First-principles data

According to PBEsol on r2SCAN geometries, a cadmium substitutional on titanium (Cd_Ti) in Ti2N (No. 136) (remark: not checked against measurements) has a heat of solution of cadmium (references: bulk Cd and bulk Ti) of 4.16 eV.
At the LAK on r2SCAN geometries level, an O atom (bonded to 1 In and 3 Zn; 3.62 Å from the defect) at an O vacancy with one H 2.7 Å away (charge -1; as H on metal; the missing O was bonded to 4 Zn; the metals nearest to the vacant site are Zn at 1.6 Å, Zn at 1.7 Å, Zn at 1.7 Å, Zn at 2.8 Å and Zn at 3.1 Å) in In-Zn-O in the amorphous phase (In:Zn at. ratio 1:5) (remark: such values missed their lab check; a learned potential made the glass; metals trap two of the electrons, and in HSE06 such forms are almost never as stable as charge +1) shows a ¹⁷O quadrupole coupling constant (C_Q) of -2.41 MHz.
At the RPBE//rev-vdW-DF2 level, RuH(PF3)3* → RuH(PF3)2* + PF3* on Al/Ru-terminated RuAl(110) (remark: this method puts whole depositions too far uphill) shows a ΔE_rxn (species adsorbed separately) of -0.54 eV.
At the detailed balance with unit sticking on RPBE//rev-vdW-DF2 level, a CH2CCHCCH surface species on ScSi(010) with Sc and Si in the topmost layer (axis lengths c < a < b) (remark: the same calculation in rev-vdW-DF2 missed its lab check on binding energies) shows a log10 of the thermal desorption rate constant k_des in s⁻¹ at 200 °C of -4.8, a log10 of the thermal desorption rate constant k_des in s⁻¹ at 300 °C of -0.6 and a log10 of the thermal desorption rate constant k_des in s⁻¹ at 400 °C of 2.4.
At the r2SCAN on HSE06 geometries level, the complex formed by an interstitial hydrogen atom and a phosphorus-site vacancy (H_i–V_P) in InP (charge +1, spin 1/2, about Cs symmetry) (remark: this charge is never the stable one) shows a sum of H atomic spin populations of 0.09 electrons, a sum of In atomic spin populations of 0.56 electrons and a sum of P atomic spin populations of 0.35 electrons.
At the PW6B95-D3(BJ)//ωB97X-D3(BJ) level, the bimolecular gas-phase exchange reaction Mo(CH2CHCH2)4 + SiH3N(CH3)2 → Mo(CH2CHCH2)3(N(CH3)2) + SiH3CH2CHCH2 (remark: not checked against measurements) shows a Δ_rH(298 K) of 85.6 kJ mol⁻¹.
According to DD-PBE0 on HSE06 geometries, a scandium substitutional on silicon (Sc_Si) in 3C-SiC (No. 216) (3C polytype, charge 0, spin 1/2, about C3v symmetry, nucleus: Si with 4 C at 1.88 Å, 4.53 Å from the atom with the most spin, mean of 3 alike) (remark: the isotropic part lacks core polarization) has an isotropic part of the ²⁹Si hyperfine tensor of -3.31 MHz and an anisotropic ²⁹Si hyperfine constant b (A∥ = a + 2b) of -1.80 MHz.
According to RPBE on r2SCAN geometries, scandium diffusing by the vacancy mechanism in ZrB2 (No. 191) (on Zr's site, paired with a vacancy of Zr) (remark: not checked against measurements; activation energies built on it missed their lab check) has a migration barrier within the (001) plane of 5.73 eV, an E_m (3D), upper bound of 8.01 eV and a maximum saddle-point energy of the dopant-moving jumps, with the lowest dopant–vacancy pair as zero of 4.64 eV.
According to r2SCAN+rVV10 with PBEsol's Born charges and ε∞, (La, Li) co-doped BaZrO3 perovskite (1 La and 1 Li on Ba sites per 8 f.u.) (lowest arrangement found, stress-free, space group Pm, pseudocubic axes a ≤ b ≤ c, single domain at 0 K and fixed strain) (remark: this method missed its lab check; a very soft mode makes the permittivity uncertain along one axis; the cell is polar, so this may be a frozen ferroelectric's response) has an average total (electronic + ionic) dielectric constant of 60.7, a total (electronic + ionic) dielectric constant along a of 62.5, a total (electronic + ionic) dielectric constant along b of 44.5 and a c-axis static κ of 75.1.
According to HSE06, Si on Hf's site next to Si on Hf's site in HfSiO4 (I41/amd) (charge +3, spin 3/2, about C1 symmetry, nucleus: Si with 4 O at 1.60 to 1.70 Å, 1.7 Å from the atom with the most spin) has a spin density integrated over the atom's Voronoi cell of -0.005 electrons, a PAW-sphere s spin population of the atom of -0.004 electrons, a PAW-sphere p spin population of the atom of -0.009 electrons and a N_d↑ − N_d↓ in the atom's PAW sphere of 0.002 electrons.
According to r2SCAN+rVV10 + transition-state theory with a kT/h prefactor, a Si dangling bond (backed by two Si and one Ge, a centre of the Pb family) near the interface of SiO2 on Si0.5Ge0.5(001) with the in-plane lattice parameter of the Si0.5Ge0.5 fixed to that of Si (0.9 Å into the Si0.5Ge0.5 from interface 1, total charge 0, reaction: Si• + HCl → Si-Cl + H) (remark: one path at one site in one model; a route with other bond changes is lower; the released atom ends up bonded, not free; not checked against measurements) has a log₁₀ of the forward reaction rate (s⁻¹) including zero-point energy at 125 °C of 7.1 and a log₁₀ of the forward reaction rate (s⁻¹) including zero-point energy at 400 °C of 9.7.
At the PBEsol on HSE06 geometries level, the complex formed by a lithium substitutional on gallium and a germanium substitutional on gallium (Li_Ga–Ge_Ga) in GaN (charge +1, spin 1, about C1 symmetry, nucleus: Ga with 4 N at 1.92 to 1.96 Å, 1.94 Å from the atom with the most spin) shows a ⁶⁹Ga nuclear quadrupole coupling eQV_zz/h of -12.4 MHz and a spin density integrated over the atom's Voronoi cell of -0.001 electrons.
At the DD-RSH-CAM level, an erbium substitutional on calcium (Er_Ca) in CaF2 (No. 225) shows a closest erbium–fluorine distance, charge state +1 of 2.27 Å, an off-center displacement of Er (charge state +1) of 0.00 Å, a closest erbium–fluorine distance, charge state 0 of 2.28 Å, an off-center displacement of Er (charge state 0) of 0.17 Å, a closest erbium–fluorine distance, charge state -1 of 2.27 Å and an off-center displacement of Er (charge state -1) of 0.28 Å.
According to r²SCAN, a Ga atom (bonded to 4 O and 1 H; to 5 O without the defect; 1.78 Å from the defect) at an O vacancy holding two H (charge +2; as one H on metal and a hydroxyl; the missing O was bonded to 1 In, 1 Ga and 1 Zn; nearest metals Ga at 2.1 Å, Zn at 2.2 Å, In at 2.7 Å, Ga at 2.8 Å and Zn at 3.1 Å) in amorphous mixed oxide of indium, gallium and zinc in the atomic proportions 1:4:1 (remark: not checked against measurements; a learned potential made the glass; without the cell's charged background, about 0.2 eV higher per unit of positive charge; with the core hole its sign may differ) has a Ga 1s BE shift (initial state only) vs. mean Ga BE of the defect-free film of 0.38 eV and a change in the atom's initial-state Ga 1s binding energy on introducing the defect of 0.44 eV.
At the GGA-PBEsol level, the band of the scissor of CH2 bonded to C and Ru (mixed with the C-C stretch of CH2 bonded to C and Ru; antisymmetric deformation of CH3 bonded to C; 2 modes per cell) at the reacting site after the step O-H* + Ru(EtCp)(dmpd) → O-Ru(dmpd)* + EtCpH (dmpd = 2,4-dimethylpentadienyl) on OH-terminated α-cristobalite SiO2(101) with 4.9 single Si-OH groups per nm² (1.6 nm² cell) (remark: such values missed their lab check in r2SCAN+rVV10; the product may have lower forms) shows a harmonic freq. (intensity-weighted avg.) of 1457 cm⁻¹.
According to LDA, wurtzite ZnO doped with Si (4.17% of cation sites), charge-compensated by cation vacancies (4.17% of cation sites) (stress-free, one quasi-random Zn44Si2O48 cell, uniform polarization reversal through the layered hexagonal structure) (remark: not checked against measurements) has a ferroelectric switching barrier of 104.1 meV per formula unit, an E_reversed − E_initial (dopants fixed in place) of 0.0 meV per formula unit and a spontaneous polarization P_s (half the switched charge along c) of 88.4 μC cm⁻².
At the DD-RSH-CAM level, a lithium substitutional on bismuth (Li_Bi) in alpha-Bi2Se3 (remark: this method missed its lab check) shows a q_max (stable charge states) of 0.00 e and a minimum stable charge q_min of -2 e.
According to r²SCAN, an O atom (bonded to 2 Ga and 1 Zn; to 2 Ga without the defect; 2.48 Å from the defect) at an O vacancy with one H 4.2 Å away (charge -1; as H on metal; the missing O was bonded to 2 In and 2 Ga; the metals nearest to the vacant site are In at 1.6 Å, Zn at 1.8 Å, Ga at 1.9 Å, Ga at 3.1 Å and Ga at 3.6 Å) in amorphous mixed oxide of indium, gallium and zinc in the atomic proportions 2:3:1 (remark: not checked against measurements; a learned potential made the glass; it may ionize in a larger cell; metals trap two of the electrons, and in HSE06 such forms are almost never as stable as charge +1; without the cell's charged background, about 0.2 eV higher per unit of positive charge; with the core hole its sign may differ) has an O 1s BE shift (initial state only) vs. mean O BE of the defect-free film of 0.04 eV and a change in the atom's initial-state O 1s binding energy on introducing the defect of 0.67 eV.
At the r²SCAN level, S trapped at a vacancy of N in Ta2N (P-31m) (the lowest of the inequivalent N sites, S next to 6 Ta) (remark: not checked against measurements; the lowest interstitial has a host atom off its site, which may take a high barrier to reach; in the undisturbed crystal it would dissolve less, bind to vacancies more strongly and perhaps move faster) shows an interstitial S–vacancy binding energy without zero-point correction (positive = attractive) of 2.66 eV and a ZPE-corrected binding energy of interstitial sulfur to the vacancy (positive for attraction) of 2.66 eV.
According to DD-PBE0 on HSE06 geometries, a sulfur substitutional on oxygen (S_O) in ZnO (charge +1, spin 1/2, about C1 symmetry, nucleus: Zn with 3 O at 1.95 to 1.96 Å and 1 S at 2.27 Å, 2.27 Å from the atom with the most spin) (remark: this charge is never the stable one; not fully relaxed; probably depends on the cell's size; sensitive to the k-mesh; the isotropic part lacks core polarization) has a ⁶⁷Zn Fermi contact parameter a of -10.2 MHz and a Zn-67 anisotropic HFCC A_dip (A∥ = A_iso + 2A_dip) of -1.04 MHz.
According to PBE0-D3(BJ)/SMD//B3LYP-D4, the reaction of H3PO4 with TaO(OH)2–OTaO(OH)2 (model compound for Ta2O5) that cleaves the Ta–O linkage in aqueous solution (6 further explicit waters, etchant at 1 mol/L, an alternative to the lowest path found, a path on which the metal first binds the new group) (remark: this method missed its lab check; the metal has fewer neighbors than in many solids, so may react far more easily than its film; the metal may hold too few waters; ωB97M-V's barriers on metals are below measured ones; forms with a further bridge, which can be much lower, were left out) has a ΔG‡(25 °C, largest rise from reactants or any earlier minimum) of 67.9 kJ mol⁻¹.
According to RPBE on r2SCAN+rVV10 geometries, a shorted capacitor of polar (Pca21) Hf0.5Zr0.5O2 (111) between Ru(0001) electrodes (6 cation planes thick, ordered alloy, hcp Ru strained to fit the film, abrupt single-domain model, polarization counted from cubic fluorite, with Mo in place of the metal of the electrode's first plane at its top interface, at the top electrode) (remark: the same calculation in r2SCAN+rVV10 missed its lab check; includes any change in the interface's bonding) has an electron barrier change ΔΦ_n upon polarization switching (away from the electrode minus toward it) of -0.13 eV.
At the r2SCAN+rVV10 level, perovskite (BaZrO3)_8 containing 1 substitutional Ge at Zr positions (stress-free, space group Pm-3m) (remark: not checked against measurements; its symmetry isn't settled) shows a maximum atomic displacement of O relative to its ideal position of 0.10 Å.
According to r2SCAN on HSE06 geometries, the complex formed by an interstitial hydrogen atom and a hafnium substitutional on aluminum (H_i–Hf_Al) in α-Al2O3 (No. 167) (charge +1, spin 1/2, about C1 symmetry, nucleus: H with 2 O at 1.78 to 2.03 Å, 1 Hf at 1.92 Å and 1 Al at 1.93 Å, part of the defect and with the most spin) (remark: this charge is never the stable one) has a ¹H Fermi contact coupling of 1193 MHz, a ¹H dipolar hyperfine coupling T (A∥ = a_iso + 2T) of 12.9 MHz and a spin density integrated over the atom's Voronoi cell of 0.565 electrons.